{"compound": "(2-1-12)-oriented InGeAsO6 surface", "space_group": "P312", "method": "r²SCAN+rVV10", "remark": "about 0.7 eV less on a face of like energy", "semilocal ionisation energy [eV]": 8.38, "semilocal electron affinity [eV]": 5.61}